Simulation summary

crystal  symmetry  method  volume per atom [Å^3/atom]
Ba1 Cd1 Mg1  P6̄m2, no. 187  GGA-PBEsol  31.8